Simulation summary

compound, symmetry, case, method, remark, result
Mo3SnTe8, #6, -, LDA, doubtful: it includes the strain energy of another functional's geometry, formation enthalpy -0.08 eV per atom
vulcanite (copper monotelluride), -, "2D sheet, number of layers: 3", PBE+D3, -, work function φ 4.46 eV
ScMnNi2P2, #26, "(010) slab, 6.9-Å-thick slab", PBEsol, -, net magnetic moment μ 0.45 μB/atom
BaCoNiAs2, #119, "(100) slab, 4.0-Å-thick slab", PBE, -, surface formation energy 0.71 J m⁻²